cubic nickel disilicide [Fm-3m, cubic], (111) face, 15.7 Å film / r²SCAN / work function φ: 4.7 eV; vs observed: NiSi2 (Fm-3m): work function = 5.03 eV
tetragonal LaCo<sub>2</sub>As<sub>2</sub> [I4/mmm, tetragonal], (101) face, 11.4 Å film / GGA-PBE / work function φ: 4.4 eV
tetragonal TiTaNbC<sub>3</sub> [I4mm, tetragonal], (110) face, 4.4 Å film / GGA-PBEsol / work function φ: 3.5 eV
tetragonal CoRu [P4/mmm, tetragonal], (110) face, 7.2 Å film / r²SCAN+rVV10 (remark: doubtful) / work function φ: 4.7 eV
GeCrTe<sub>3</sub>, Te<sub>Cr</sub> (q = 0) center in a sheet, 30-atom cell / GGA-PBE / work function φ: 4.4 eV
ZrTiSe4 [P2/m], sheet, 1 layer / vdW-DF-cx / work function φ: 5.5 eV
orthorhombic nickel germanide [Pnma, orthorhombic], (001) face, 11.5 Å film / RPBE / work function φ: 4.1 eV
rhodium, (111) surface slab, about 11 Å thick / DFT-LDA / work function φ: 5.6 eV
GeBi2Te4, Br substituting for Te (next to 6 Bi) in a sheet, under +3% of biaxial strain in its plane, 6.25% Br / DFT-LDA (remark: doubtful) / work function φ: 4.5 eV
hexagonal CuZn<sub>3</sub> [P6<sub>3</sub>/mmc, hexagonal], (0001) face, 8.6 Å film / GGA-PBE / work function φ: 4.5 eV
BaSi [Cmcm], (100) surface, 7.4 Å film / r²SCAN / work function φ: 3.1 eV
monoclinic ScInN<sub>2</sub> [C2/m, monoclinic], (010) face, 4.9 Å film / vdW-DF2 / work function φ: 4.2 eV